Simulation summary

Compound & Case & Functional & Remark & Result \\
\hline
a-Si3N4 surface bearing 4.3 NH2 groups and 4.3 NH groups per nm² & reaction [CHO2]* + Ru(tmm)(CO)3 → [CHO2]Ru(tmm)(CO)2* + CO (Ru(tmm)(CO)3 = tricarbonyl(trimethylenemethane)ruthenium) at a full inhibitor layer of HCOOH (bound by HCOOH + NH2* → CHO2* + NH3; 4.3 per nm²), 1.16 nm² surface unit cell, gas-phase pressure of 10 Pa & transition-state theory on optB88-vdW//r²SCAN+rVV10 & not checked against measurements; an unconfirmed saddle; its edge-sharing tetrahedra may be unusually reactive; one patch of a glass that a learned potential made; the slab has a lower form; with estimated vibrations & log10 of the forward rate constant from the adsorbed state (s⁻¹) at 250 °C -3.8 \\
the aqueous reaction CH3C(O)OOH + SnH3(SiH3) → CH3COOH + SnH3(OSiH3) & undissociated molecules at 1 mol/L in pure water, no explicit solvent & DLPNO-CCSD(T)/CBS//B3LYP-D4 plus ωB97M-V/SMD solvation & checked against only a few measurements & reaction free energy at 25 °C -433.7 kJ/mol \\
CH3CH2I adsorbed on the Cu (111) facet & - & rev-vdW-DF2 & this method missed its lab check & chemisorption or physisorption energy (negative if bound) -0.67 eV; formation energy E_f with respect to gaseous CH4, HI and H2 0.56 eV \\
gamma-titanium aluminide & no grain boundaries, completely diffuse surface scattering, orientation average & PBEsol + a Boltzmann size-effect model & not checked against measurements; its bulk resistivity comes from a calculation that missed its lab check & line resistivity at 295 K (5 nm CD, aspect ratio 1) 38.3 μΩ·cm; line resistivity at 295 K (10 nm CD, aspect ratio 1) 28.9 μΩ·cm; line resistivity at 295 K (20 nm CD, aspect ratio 1) 24.2 μΩ·cm; line resistivity at 295 K (50 nm CD, aspect ratio 1) 21.5 μΩ·cm \\